{"formula": "La3Si3Cl2", "sg": "C2/m, monoclinic", "case": "holes", "xc": "HSE06 with spin–orbit coupling", "thermopower at 900 K for a doping level of 1e+18 cm⁻³ [uV/K]": -19, "thermopower at 900 K for a doping level of 1e+19 cm⁻³ [uV/K]": -19, "thermopower at 900 K for a doping level of 1e+21 cm⁻³ [uV/K]": -28}
{"formula": "BaMg5Sb4", "sg": "P-3m1, trigonal", "case": "holes", "xc": "HSE06 with spin–orbit coupling", "thermopower at 900 K for a doping level of 1e+18 cm⁻³ [uV/K]": 37}
{"formula": "TiFeCoGa", "sg": "F-43m, cubic", "case": "holes", "xc": "HSE06 with spin–orbit coupling", "thermopower at 900 K for a doping level of 1e+18 cm⁻³ [uV/K]": 484, "thermopower at 900 K for a doping level of 1e+19 cm⁻³ [uV/K]": 445, "thermopower at 900 K for a doping level of 1e+20 cm⁻³ [uV/K]": 256, "thermopower at 900 K for a doping level of 1e+21 cm⁻³ [uV/K]": 100}
{"formula": "orthorhombic iron diselenide", "case": "holes", "xc": "HSE06 with spin–orbit coupling", "thermopower at 900 K for a doping level of 1e+18 cm⁻³ [uV/K]": 619, "thermopower at 900 K for a doping level of 1e+19 cm⁻³ [uV/K]": 421, "thermopower at 900 K for a doping level of 1e+20 cm⁻³ [uV/K]": 231, "thermopower at 900 K for a doping level of 1e+21 cm⁻³ [uV/K]": 89}
{"formula": "ZnBeTe2", "sg": "I-42d, tetragonal", "case": "electron carriers", "xc": "HSE06 with spin–orbit coupling", "thermopower at 900 K for a doping level of 1e+18 cm⁻³ [uV/K]": -667, "thermopower at 900 K for a doping level of 1e+19 cm⁻³ [uV/K]": -470, "thermopower at 900 K for a doping level of 1e+20 cm⁻³ [uV/K]": -284, "thermopower at 900 K for a doping level of 1e+21 cm⁻³ [uV/K]": -142}
{"formula": "Al5C3N", "sg": "P6_3/mmc, hexagonal", "case": "holes", "xc": "HSE06 with spin–orbit coupling", "thermopower at 900 K for a doping level of 1e+18 cm⁻³ [uV/K]": 777, "thermopower at 900 K for a doping level of 1e+19 cm⁻³ [uV/K]": 579, "thermopower at 900 K for a doping level of 1e+20 cm⁻³ [uV/K]": 382, "thermopower at 900 K for a doping level of 1e+21 cm⁻³ [uV/K]": 194}
{"formula": "SmIr3B2", "sg": "P6/mmm", "case": "electrons", "xc": "HSE06", "thermopower at 900 K for a doping level of 1e+18 cm⁻³ [uV/K]": -15, "thermopower at 900 K for a doping level of 1e+19 cm⁻³ [uV/K]": -15, "thermopower at 900 K for a doping level of 1e+20 cm⁻³ [uV/K]": -15, "thermopower at 900 K for a doping level of 1e+21 cm⁻³ [uV/K]": -16}
{"formula": "RbCdZrF7", "sg": "Cmcm, orthorhombic", "case": "electron carriers", "xc": "HSE06 with spin–orbit coupling", "thermopower at 900 K for a doping level of 1e+21 cm⁻³ [uV/K]": -49}
{"formula": "C14 HfAl2", "sg": "P6_3/mmc, hexagonal", "case": "electron carriers", "xc": "HSE06 with spin–orbit coupling", "thermopower at 900 K for a doping level of 1e+18 cm⁻³ [uV/K]": -2, "thermopower at 900 K for a doping level of 1e+19 cm⁻³ [uV/K]": -3, "thermopower at 900 K for a doping level of 1e+20 cm⁻³ [uV/K]": -6}
{"formula": "BiSb3Te6", "sg": "R-3m", "case": "holes", "xc": "HSE06 with spin–orbit coupling", "thermopower at 900 K for a doping level of 1e+21 cm⁻³ [uV/K]": 83}
{"formula": "caesium metavanadate", "sg": "Pbcm, orthorhombic", "case": "holes", "xc": "HSE06 with spin–orbit coupling", "remark": "The holes are so heavy that they may hop rather than move in bands, which the calculation assumes", "thermopower at 900 K for a doping level of 1e+18 cm⁻³ [uV/K]": 886, "thermopower at 900 K for a doping level of 1e+19 cm⁻³ [uV/K]": 687, "thermopower at 900 K for a doping level of 1e+20 cm⁻³ [uV/K]": 489, "thermopower at 900 K for a doping level of 1e+21 cm⁻³ [uV/K]": 289}
{"formula": "beta-GaSe", "sg": "P63/mmc", "case": "holes", "xc": "r2SCAN with spin–orbit coupling", "thermopower at 900 K for a doping level of 1e+21 cm⁻³ [uV/K]": 59}